First-principles data

crystal	system	functional	remark	result
the aqueous cleavage of the Hf-N bond of Hf(OH)3-NHHf(OH)3 (a cluster model of the oxidised surface of a nitride of Hf) by H2O2 (keeping its O-O bond)	3 further explicit waters, etchant at 1 mol/L, a path on which the metal first binds the new group	PBE0-D3(BJ)/SMD//B3LYP-D4	this method missed its lab check; includes the metal's uptake of water; the metal may hold too few waters; forms with a further bridge, which can be much lower, were left out	relative Gibbs energy of the pre-reactive complex (25 °C, separated reactants as zero) -141.1 kJ/mol; first transition-state free energy with respect to infinitely separated reactants (hafnium–oxygen bond formation and hydrogen transfer, 25 °C) -83.2 kJ/mol; Gibbs free energy of the first intermediate (bond intact, new non-water ligand on the metal) relative to the separated reactants at 25 °C -148.2 kJ/mol; relative Gibbs energy ΔG of INT2 (bond uncleaved, incoming non-water group bound to the metal, 25 °C, separated reactants as zero) -144.7 kJ/mol; Gibbs free energy of the product complex relative to the separated reactants at 25 °C -213.1 kJ/mol
aqueous cleavage of the Ge-H bond of GeH(GeH3)2-H (a cluster model of germanium) by water (helped by NH3)	direct mechanism with no adduct intermediate, 3 additional explicit waters, etchant concentration 1 mol/L	PBE0-D3(BJ)/SMD//B3LYP-D4	this method missed its lab check	relative Gibbs energy of the pre-reactive complex (25 °C, separated reactants as zero) 24.6 kJ/mol; G(TS) − ΣG(isolated reactants) at 25 °C for Ge–O formation and Ge–H scission with H transfer 137.4 kJ/mol; Gibbs free energy of the product complex relative to the separated reactants at 25 °C 29.1 kJ/mol
aqueous-phase hydrolysis of the In-Sb linkage by H3O⁺ in the InCl2(H2O)-SbH2 cluster representing InSb	extra explicit H2O: 3, etchant: 1 mol/L, reaction type: hydrolysis	ωB97M-V/C-PCM//B3LYP-D4	this method missed its lab check; includes the metal's uptake of water; the metal may hold too few waters	relative Gibbs energy of the pre-reactive complex (25 °C, separated reactants as zero) 44.0 kJ/mol; Gibbs energy of the first transition state relative to the separated reactants (2 H transfers, 25 °C) 125.2 kJ/mol; G_rel of the intermediate (bond retained, no new ligand but H₂O on the metal, T = 25 °C, isolated reactants as zero) 53.5 kJ/mol; Gibbs free energy of the product complex relative to the separated reactants at 25 °C 46.1 kJ/mol
the aqueous cleavage of the Si-O bond of Si(OH)2(O⁻)-OSiH3 (a cluster model of SiO2 in an alkali) by HF2⁻	3 further explicit waters, etchant at 1 mol/L, associative path	DLPNO-CCSD(T)/CBS//B3LYP-D4 plus ωB97M-V/SMD solvation	this method missed its lab check; continuum solvation is poor at so high a charge	relative Gibbs energy of the pre-reactive complex (25 °C, separated reactants as zero) -26.1 kJ/mol; activation free energy from the separated reactants to the first transition state (Si–F bond formation) at 25 °C 10.4 kJ/mol; Gibbs free energy of the intermediate (adduct) relative to the separated reactants at 25 °C -10.2 kJ/mol; ΔG(isolated reactants → transition state 2) for cleavage of the Si–O bond at 25 °C 29.5 kJ/mol; Gibbs free energy of the product complex relative to the separated reactants at 25 °C -13.3 kJ/mol
aqueous reaction of water with SiF3-NHSiH3 (a model cluster for silicon nitride) that breaks the Si–N bond with the help of H2PO4⁻	plus 3 explicit H2O, etchant conc. 1 M, proceeding associatively	ωB97M-V/C-PCM//B3LYP-D4	this method missed its lab check	relative Gibbs energy of the pre-reactive complex (25 °C, separated reactants as zero) 15.6 kJ/mol; free energy of TS1 with respect to the isolated reactants at 25 °C (Si–O formation with 3 H transfers) 26.4 kJ/mol; G_rel of the 1st intermediate (adduct, T = 25 °C, referenced to separated reactants) -17.9 kJ/mol; Gibbs free energy change from the isolated reactants to the second transition state (hydrogen transfer) at 25 °C 15.2 kJ/mol; free energy of intermediate 2 (an adduct) with respect to the isolated reactants at 25 °C -16.8 kJ/mol; free-energy change at 25 °C on going from the isolated reactants to the third transition state (formation of the Si-O bond) 3.0 kJ/mol
aqueous cleavage of the Si-F bond of Si(OSiH3)2(OH)-F (a cluster model of fluorinated SiO2) by water	neat H₂O, associative path, 3 added explicit H₂O	PBE0-D3(BJ)/SMD//B3LYP-D4	this method missed its lab check	relative Gibbs energy of the pre-reactive complex (25 °C, separated reactants as zero) 9.2 kJ/mol; activation free energy from the separated reactants to the first transition state (Si–O bond formation) at 25 °C 45.0 kJ/mol; G_rel of the 1st intermediate (adduct, T = 25 °C, referenced to separated reactants) 34.2 kJ/mol; Gibbs free energy of TS2 (3 H transfers) relative to the separated reactants at 25 °C 53.9 kJ/mol; free energy of intermediate 2 (an adduct) with respect to the isolated reactants at 25 °C 49.9 kJ/mol; Gibbs free energy of the third transition state (Si–F cleavage with 2 H transfers) relative to the separated reactants at 25 °C 63.3 kJ/mol
Si–Si bond breaking by F⁻ attack on Si(SiH3)2(OH)-SiH3 in water (cluster model for Si)	no further explicit waters, etchant at 1 mol/L, associative path	ωB97M-V/C-PCM//B3LYP-D4	this method missed its lab check; with so few waters the separated reactants lie too high, so the etchant seems too reactive	relative Gibbs energy of the pre-reactive complex (25 °C, separated reactants as zero) -37.5 kJ/mol; activation free energy from the separated reactants to the first transition state (Si–F bond formation) at 25 °C -16.4 kJ/mol; G_rel of the 1st intermediate (adduct, T = 25 °C, referenced to separated reactants) -47.7 kJ/mol; ΔG_TS2 (Si-Si breaking, T = 25 °C, relative to the free reactants) -20.9 kJ/mol; second-intermediate free energy referenced to the free reactants (bond broken, entering group bonded to the centre, 25 °C) -31.2 kJ/mol; ΔG‡ for H transfer via TS3 measured from the separated reactants at 25 °C -26.4 kJ/mol
the aqueous cleavage of the Si-O bond of Si(CH3)3-OSi(OH)3 (a cluster model of a silylated oxide or low-k film) by water (helped by F⁻)	3 further explicit waters, etchant at 1 mol/L, direct path with no adduct	ωB97M-V/SMD//B3LYP-D4	this method missed its lab check	relative Gibbs energy of the pre-reactive complex (25 °C, separated reactants as zero) 11.2 kJ/mol; Gibbs energy of the transition state relative to the separated reactants (Si-O forms, Si-O breaks and H transfer, 25 °C) 112.2 kJ/mol; Gibbs free energy of the product complex relative to the separated reactants at 25 °C 24.1 kJ/mol
Ge–Si bond cleavage in Ge(OH)2F-SiH3 (a cluster model of SiGe) by HF2⁻ in aqueous solution	plus 3 explicit H2O, etchant conc. 1 M, proceeding associatively	ωB97M-V/SMD//B3LYP-D4	this method missed its lab check	relative Gibbs energy of the pre-reactive complex (25 °C, separated reactants as zero) 15.9 kJ/mol; first transition-state free energy with respect to infinitely separated reactants (germanium–fluorine bond formation and hydrogen transfer, 25 °C) 27.6 kJ/mol; G_rel of the 1st intermediate (adduct, T = 25 °C, referenced to separated reactants) 6.0 kJ/mol; G(TS2) − G(separated reactants) for the Ge–F bond-forming and H-transfer step at 25 °C 58.2 kJ/mol; free energy of intermediate 2 (an adduct) with respect to the isolated reactants at 25 °C 24.3 kJ/mol; free energy of the third transition state (Ge-Si bond breaking) with respect to the isolated reactants at 25 °C 152.3 kJ/mol
breaking of the Ge-O bond in a cluster model of SiGe oxide, Ge(OH)3-OSiH3, on reaction with H2SO4 in the aqueous phase	1 M pre-complexed etchant, +3 explicit H2O, associative route	LC-ωPBE-D3(BJ)/SMD//B3LYP-D4	this method missed its lab check	relative Gibbs energy of the pre-reactive complex (25 °C, separated reactants as zero) 18.9 kJ/mol; first transition-state free energy with respect to infinitely separated reactants (germanium–oxygen bond formation and hydrogen transfer, 25 °C) 28.7 kJ/mol; G_rel of the 1st intermediate (adduct, T = 25 °C, referenced to separated reactants) 28.4 kJ/mol; Gibbs free energy change from the isolated reactants to the second transition state (hydrogen transfer) at 25 °C 39.0 kJ/mol; free energy of intermediate 2 (an adduct) with respect to the isolated reactants at 25 °C 40.6 kJ/mol; ΔG‡ for H transfer via TS3 measured from the separated reactants at 25 °C 41.2 kJ/mol
reaction Ge(GeH3)3-GeH3 + OH⁻ (Ge-Ge cleavage, aqueous, Ge cluster model)	direct mechanism with no adduct intermediate, 3 additional explicit waters, etchant concentration 1 mol/L	r²SCAN-D4/SMD//B3LYP-D4	this method missed its lab check	relative Gibbs energy of the pre-reactive complex (25 °C, separated reactants as zero) 27.8 kJ/mol; G_rel of TS1 (Ge-O formation, Ge-Ge scission, H transfer, T = 25 °C, isolated reactants as zero) 91.1 kJ/mol; ΔG(INT) relative to isolated reactants (bond cleaved, new group on central atom, T = 25 °C) 95.7 kJ/mol; Gibbs free energy change from the isolated reactants to the second transition state (hydrogen transfer) at 25 °C 105.0 kJ/mol; Gibbs free energy of the product complex relative to the separated reactants at 25 °C 43.2 kJ/mol
aqueous oxidation of the Ge-Si bond of GeH-Si at a corner of a ten-atom cage cut from silicon and capped with H, as on a (111) face, with Si elsewhere (a cluster model of SiGe) by H2O2	3 extra explicit H2O, [etchant] = 1 M, multistep oxidation pathway	LC-ωPBE-D3(BJ)/SMD//B3LYP-D4	this method missed its lab check	relative Gibbs energy of the pre-reactive complex (25 °C, separated reactants as zero) 24.7 kJ/mol; Gibbs energy change on forming the intermediate (bond not yet broken) from the isolated reactants at 25 °C 107.1 kJ/mol; Gibbs energy of the second transition state relative to the separated reactants (Ge-O forms, Ge-Si breaks, O-O breaks and 2 H transfers, 25 °C) 146.4 kJ/mol; Gibbs free energy of the product complex relative to the separated reactants at 25 °C -368.1 kJ/mol
aqueous silicon nitride etch step in which water breaks the Si-N bond of the model cluster SiF3-NHSiH3 with the help of F⁻	plus 3 explicit H2O, etchant conc. 1 M, proceeding associatively	ωB97M-V/C-PCM//B3LYP-D4	this method missed its lab check	relative Gibbs energy of the pre-reactive complex (25 °C, separated reactants as zero) 22.4 kJ/mol; activation free energy from the separated reactants to the first transition state (Si–F bond formation) at 25 °C 26.4 kJ/mol; G_rel of the 1st intermediate (adduct, T = 25 °C, referenced to separated reactants) -34.9 kJ/mol; Gibbs free energy of TS2 (Si–O bond formation) relative to the separated reactants at 25 °C -8.2 kJ/mol; free energy of intermediate 2 (an adduct) with respect to the isolated reactants at 25 °C -11.4 kJ/mol; ΔG(separated reactants → TS3) at 25 °C with 2 H transfers in TS3 2.4 kJ/mol
splitting of the SiH2-Si bond by OH⁻ at a (100)-type edge atom of a water-solvated ten-atom silicon cage with dangling bonds saturated by hydrogen	plus 3 explicit H2O, etchant conc. 1 M, proceeding associatively	r²SCAN-D4/SMD//B3LYP-D4	this method missed its lab check	relative Gibbs energy of the pre-reactive complex (25 °C, separated reactants as zero) 28.5 kJ/mol; activation free energy from the separated reactants to the first transition state (Si–O bond formation) at 25 °C 52.5 kJ/mol; G_rel of the 1st intermediate (adduct, T = 25 °C, referenced to separated reactants) 28.9 kJ/mol; ΔG_TS2 (Si-Si breaking, T = 25 °C, relative to the free reactants) 46.9 kJ/mol; second-intermediate free energy referenced to the free reactants (bond broken, entering group bonded to the centre, 25 °C) 20.9 kJ/mol; ΔG‡ for H transfer via TS3 measured from the separated reactants at 25 °C 19.0 kJ/mol
the aqueous cleavage of the Si-Si bond of SiH(SiH3)2-SiH3 (a cluster model of silicon) by OH⁻ with N(CH3)4⁺	3 further explicit waters, etchant at 1 mol/L, its parts already together, associative path	r²SCAN-D4/SMD//B3LYP-D4	this method missed its lab check	relative Gibbs energy of the pre-reactive complex (25 °C, separated reactants as zero) 29.6 kJ/mol; activation free energy from the separated reactants to the first transition state (Si–O bond formation) at 25 °C 50.2 kJ/mol; G_rel of the 1st intermediate (adduct, T = 25 °C, referenced to separated reactants) 35.0 kJ/mol; ΔG_TS2 (Si-Si breaking, T = 25 °C, relative to the free reactants) 61.6 kJ/mol; second-intermediate free energy referenced to the free reactants (bond broken, entering group bonded to the centre, 25 °C) 45.8 kJ/mol; Gibbs free energy of the product complex relative to the separated reactants at 25 °C -51.9 kJ/mol
aqueous cleavage of the Si-O bond of Si(OH)2-O in the ring Si(OH)2O(SiH2O)2 (a cluster model of strained SiO2) by F⁻	plus 3 explicit H2O, etchant conc. 1 M, proceeding associatively	PBE0-D3(BJ)/SMD//B3LYP-D4	this method missed its lab check	relative Gibbs energy of the pre-reactive complex (25 °C, separated reactants as zero) 10.5 kJ/mol; activation free energy from the separated reactants to the first transition state (Si–F bond formation) at 25 °C 42.7 kJ/mol; Gibbs free energy of the intermediate (adduct) relative to the separated reactants at 25 °C 22.8 kJ/mol; ΔG(isolated reactants → transition state 2) for cleavage of the Si–O bond at 25 °C 46.2 kJ/mol; Gibbs free energy of the product complex relative to the separated reactants at 25 °C 9.4 kJ/mol
the aqueous cleavage of the In-N bond of In(OH)F(H2O)-NHIn(OH)2(H2O) (a cluster model of InN) by OH⁻	3 further explicit waters, etchant at 1 mol/L, hydrolysis	ωB97M-V/C-PCM//B3LYP-D4	this method missed its lab check; includes the metal's uptake of water; the metal may hold too few waters; forms with a further bridge, which can be much lower, were left out	relative Gibbs energy of the pre-reactive complex (25 °C, separated reactants as zero) -78.3 kJ/mol; ΔG‡ (In–N cleavage, 25 °C, vs. separated reactants) -29.6 kJ/mol; Gibbs free energy of the product complex relative to the separated reactants at 25 °C -53.0 kJ/mol
H2PO4⁻ attack on cluster-modeled low-k organosilicate (Si(CH3)(OH)2-OSiH3) in water with Si-O bond rupture	plus 3 explicit H2O, etchant conc. 1 M, proceeding associatively	ωB97M-V/C-PCM//B3LYP-D4	this method missed its lab check	relative Gibbs energy of the pre-reactive complex (25 °C, separated reactants as zero) 0.0 kJ/mol; activation free energy from the separated reactants to the first transition state (Si–O bond formation) at 25 °C 48.4 kJ/mol; Gibbs free energy of the intermediate (adduct) relative to the separated reactants at 25 °C 47.1 kJ/mol; free-energy change from the separated reactants to the second transition state (Si–O bond scission accompanied by hydrogen transfer) at 25 °C 66.1 kJ/mol; Gibbs free energy of the product complex relative to the separated reactants at 25 °C 6.0 kJ/mol
aqueous cleavage of the Si-Si bond of SiH2-SiH2 in the ring SiH2(SiH2)3 (a cluster model of amorphous silicon) by F⁻	plus 3 explicit H2O, etchant conc. 1 M, proceeding associatively	DLPNO-CCSD(T)/CBS//B3LYP-D4 plus ωB97M-V/SMD solvation	this method missed its lab check	relative Gibbs energy of the pre-reactive complex (25 °C, separated reactants as zero) 27.5 kJ/mol; activation free energy from the separated reactants to the first transition state (Si–F bond formation) at 25 °C 57.4 kJ/mol; G_rel of the 1st intermediate (adduct, T = 25 °C, referenced to separated reactants) 43.5 kJ/mol; ΔG_TS2 (Si-Si breaking, T = 25 °C, relative to the free reactants) 46.2 kJ/mol; second-intermediate free energy referenced to the free reactants (bond broken, entering group bonded to the centre, 25 °C) 39.7 kJ/mol; G_rel of intermediate 3 (bond cleaved, new substituent on the central atom, 25 °C, zero at isolated reactants) 42.5 kJ/mol
water attack facilitated by H3PO4(aq) on the SiN_x model cluster Si(OH)3-NHSiH3 with rupture of the Si–N bond	plus 3 explicit H2O, etchant conc. 1 M, proceeding associatively	ωB97M-V/C-PCM//B3LYP-D4	this method missed its lab check	relative Gibbs energy of the pre-reactive complex (25 °C, separated reactants as zero) 24.0 kJ/mol; activation free energy from the separated reactants to the first transition state (Si–O bond formation) at 25 °C 44.1 kJ/mol; G_rel of the 1st intermediate (adduct, T = 25 °C, referenced to separated reactants) 29.3 kJ/mol; free energy of intermediate 2 (an adduct) with respect to the isolated reactants at 25 °C 27.3 kJ/mol; free energy of the third transition state (Si-N bond breaking) with respect to the isolated reactants at 25 °C 32.9 kJ/mol; Gibbs free energy of the product complex relative to the separated reactants at 25 °C -13.6 kJ/mol
aqueous reaction in which HF breaks the Ge-Ge bond of the Ge model cluster Ge(GeH3)F2-GeH3	direct mechanism with no adduct intermediate, 3 additional explicit waters, etchant concentration 1 mol/L	ωB97M-V/C-PCM//B3LYP-D4	this method missed its lab check	relative Gibbs energy of the pre-reactive complex (25 °C, separated reactants as zero) 35.7 kJ/mol; ΔG(INT) relative to isolated reactants (bond cleaved, new group on central atom, T = 25 °C) 155.9 kJ/mol; Gibbs free energy of TS2 (2 H transfers) relative to the separated reactants at 25 °C 167.3 kJ/mol; Gibbs free energy of the product complex relative to the separated reactants at 25 °C 12.9 kJ/mol
aqueous cleavage of the Zn-O bond of Zn(OH)(H2O)2-OZn(OH)(H2O)2 (a cluster model of an oxide of In, Ga, Zn or Sn, such as IGZO or ITO) by acetic acid	explicit solvation by 3 further H2O, 1 mol dm⁻³ etchant, mechanism in which the metal first coordinates the new ligand	ωB97M-V/C-PCM//B3LYP-D4	this method missed its lab check; includes the metal's uptake of water; the metal may hold too few waters; forms with a further bridge, which can be much lower, were left out	relative Gibbs energy of the pre-reactive complex (25 °C, separated reactants as zero) -28.1 kJ/mol; activation free energy from the separated reactants to the first transition state (Zn–O bond formation) at 25 °C -33.4 kJ/mol; Gibbs free energy of the intermediate (bond intact, new non-water ligand on the metal) relative to the separated reactants at 25 °C -52.1 kJ/mol; ΔG(isolated reactants → transition state 2) for cleavage of the Zn–O bond at 25 °C -20.7 kJ/mol; Gibbs free energy of the product complex relative to the separated reactants at 25 °C -33.5 kJ/mol
reaction Si(OH)3-OHf(OH)3 + H3PO4 (aqueous Si–O cleavage, Hf silicate cluster model)	plus 3 explicit H2O, etchant conc. 1 M, proceeding associatively	r²SCAN-D4/SMD//B3LYP-D4	this method missed its lab check; includes the metal's uptake of water; the metal may hold too few waters; forms with a further bridge, which can be much lower, were left out	relative Gibbs energy of the pre-reactive complex (25 °C, separated reactants as zero) -64.7 kJ/mol; first transition-state free energy with respect to infinitely separated reactants (silicon–oxygen bond formation and hydrogen transfer, 25 °C) -5.2 kJ/mol; Gibbs free energy of the intermediate (adduct) relative to the separated reactants at 25 °C -14.4 kJ/mol; ΔG(isolated reactants → transition state 2) for cleavage of the Si–O bond at 25 °C 0.9 kJ/mol; Gibbs free energy of the product complex relative to the separated reactants at 25 °C -49.4 kJ/mol
the aqueous cleavage of the Sn-O bond of Sn(OH)3-OGa(OH)2(H2O) (a cluster model of an oxide of In, Ga, Zn or Sn, such as IGZO or ITO) by HF	3 further explicit waters, etchant at 1 mol/L, a path on which the metal first binds the new group	ωB97M-V/SMD//B3LYP-D4	this method missed its lab check; includes the metal's uptake of water; the metal may hold too few waters; forms with a further bridge, which can be much lower, were left out	relative Gibbs energy of the pre-reactive complex (25 °C, separated reactants as zero) -62.3 kJ/mol; activation free energy from the separated reactants to the first transition state (Sn–F bond formation) at 25 °C -19.4 kJ/mol; Gibbs free energy of the intermediate (bond intact, new non-water ligand on the metal) relative to the separated reactants at 25 °C -92.5 kJ/mol; ΔG(isolated reactants → transition state 2) for cleavage of the Sn–O bond at 25 °C -39.7 kJ/mol; Gibbs free energy of the product complex relative to the separated reactants at 25 °C -79.9 kJ/mol
SiON wet-etch step in which HF2⁻ cleaves the Si-O bond of the model cluster Si(NH2)2(OH)-OSiH3 in water	plus 3 explicit H2O, etchant conc. 1 M, proceeding associatively	ωB97M-V/SMD//B3LYP-D4	this method missed its lab check	relative Gibbs energy of the pre-reactive complex (25 °C, separated reactants as zero) 20.1 kJ/mol; activation free energy from the separated reactants to the first transition state (Si–F bond formation) at 25 °C 36.5 kJ/mol; G_rel of the 1st intermediate (adduct, T = 25 °C, referenced to separated reactants) -32.3 kJ/mol; Gibbs free energy of TS2 (Si–O bond formation) relative to the separated reactants at 25 °C 39.1 kJ/mol; free energy of intermediate 2 (an adduct) with respect to the isolated reactants at 25 °C 24.7 kJ/mol; ΔG(separated reactants → TS3) at 25 °C with 2 H transfers in TS3 29.0 kJ/mol
aqueous oxidation of the Si-Si bond of SiH3-SiH3 (a cluster model of silicon) by H2O2 with F⁻	extra explicit H2O: 3, etchant: 1 M and preassociated, oxidation: multistep	ωB97M-V/C-PCM//B3LYP-D4	this method missed its lab check	relative Gibbs energy of the pre-reactive complex (25 °C, separated reactants as zero) 28.0 kJ/mol; free energy of TS1 with respect to the isolated reactants at 25 °C (Si–O formation with 2 H transfers) 71.1 kJ/mol; Gibbs free energy of the intermediate (adduct) relative to the separated reactants at 25 °C 68.6 kJ/mol; Gibbs free energy of TS2 (Si–O formation, Si–Si and O–O cleavage, H transfer) relative to the separated reactants at 25 °C 96.8 kJ/mol; Gibbs free energy of the product complex relative to the separated reactants at 25 °C -491.4 kJ/mol
reaction of Si(NH2)2F-NHSiH3 (SiN cluster model) with liquid water to break the Si-N bond	neat H₂O, associative path, 3 added explicit H₂O	ωB97M-V/C-PCM//B3LYP-D4	this method missed its lab check	relative Gibbs energy of the pre-reactive complex (25 °C, separated reactants as zero) 20.4 kJ/mol; activation free energy from the separated reactants to the first transition state (Si–O bond formation) at 25 °C 45.6 kJ/mol; G_rel of the 1st intermediate (adduct, T = 25 °C, referenced to separated reactants) 45.2 kJ/mol; Gibbs free energy of TS2 (3 H transfers) relative to the separated reactants at 25 °C 69.1 kJ/mol; free energy of intermediate 2 (an adduct) with respect to the isolated reactants at 25 °C -21.1 kJ/mol; ΔG‡ for H transfer via TS3 measured from the separated reactants at 25 °C 33.4 kJ/mol
SiH(OSiH3)2–OSiH3 + H3PO4 reaction in water (Si–O cleavage, cluster model of hydrogen silsesquioxane)	plus 3 explicit H2O, etchant conc. 1 M, proceeding associatively	r²SCAN-D4/SMD//B3LYP-D4	this method missed its lab check	relative Gibbs energy of the pre-reactive complex (25 °C, separated reactants as zero) 30.5 kJ/mol; activation free energy from the separated reactants to the first transition state (Si–O bond formation) at 25 °C 70.5 kJ/mol; Gibbs free energy of the intermediate (adduct) relative to the separated reactants at 25 °C 65.8 kJ/mol; Gibbs free energy of the product complex relative to the separated reactants at 25 °C 22.2 kJ/mol
aqueous-phase hydrolysis of the Hf-O linkage by H3O⁺ in the Hf(OH)2F-OHf(OH)3 cluster representing HfO2	extra explicit H2O: 3, etchant: 1 mol/L, reaction type: hydrolysis	LC-ωPBE-D3(BJ)/SMD//B3LYP-D4	this method missed its lab check; includes the metal's uptake of water; the metal may hold too few waters; forms with a further bridge, which can be much lower, were left out	relative Gibbs energy of the pre-reactive complex (25 °C, separated reactants as zero) -139.3 kJ/mol; ΔG‡ (Hf–O cleavage, 25 °C, vs. separated reactants) -75.2 kJ/mol; Gibbs free energy of the product complex relative to the separated reactants at 25 °C -95.2 kJ/mol
the aqueous cleavage of the Si-O bond of SiF3-OSi(OH)3 (a cluster model of SiO2) by HF2⁻ with NH4⁺	3 further explicit waters, etchant at 1 mol/L, its parts already together, associative path	ωB97M-V/C-PCM//B3LYP-D4	this method missed its lab check	relative Gibbs energy of the pre-reactive complex (25 °C, separated reactants as zero) 11.7 kJ/mol; first transition-state free energy with respect to infinitely separated reactants (silicon–fluorine bond formation and hydrogen transfer, 25 °C) 16.5 kJ/mol; G_rel of the 1st intermediate (adduct, T = 25 °C, referenced to separated reactants) -14.0 kJ/mol; G(TS2) − G(separated reactants) for the Si–F bond-forming and H-transfer step at 25 °C 10.2 kJ/mol; free energy of intermediate 2 (an adduct) with respect to the isolated reactants at 25 °C -18.8 kJ/mol; ΔG(separated reactants → adduct IM3) at 25 °C -33.4 kJ/mol
aqueous GeH2(SiH3)-OH + HCl reaction (Ge–O cleavage, SiGe cluster model)	1 M pre-complexed etchant, +3 explicit H2O, associative route	PBE0-D3(BJ)/SMD//B3LYP-D4	this method missed its lab check	relative Gibbs energy of the pre-reactive complex (25 °C, separated reactants as zero) 5.5 kJ/mol; free energy of TS1 with respect to the isolated reactants at 25 °C (Ge–Cl formation with 2 H transfers) 24.1 kJ/mol; Gibbs free energy of the intermediate (adduct) relative to the separated reactants at 25 °C -1.2 kJ/mol; Gibbs free energy of the product complex relative to the separated reactants at 25 °C -4.4 kJ/mol
aqueous oxidation of the Si-H bond of Si(AsH2)(SiH3)(OH)-H (a cluster model of silicon with arsenic) by HO2⁻	3 extra explicit H2O, [etchant] = 1 M, multistep oxidation pathway	r²SCAN-D4/SMD//B3LYP-D4	this method missed its lab check	relative Gibbs energy of the pre-reactive complex (25 °C, separated reactants as zero) -17.8 kJ/mol; activation free energy from the separated reactants to the first transition state (Si–O bond formation) at 25 °C 15.6 kJ/mol; Gibbs free energy of the intermediate (adduct) relative to the separated reactants at 25 °C -12.6 kJ/mol; G(TS2) − G(separated reactants) at 25 °C (TS2: H–O formation, Si–H and O–O cleavage) 13.4 kJ/mol; Gibbs free energy of the product complex relative to the separated reactants at 25 °C -452.8 kJ/mol